SnB2VO6 in R-3, -2.4% uniaxial strain along [0001], other dimensions held by OFR2 → calculated electronic band gap 0.28 eV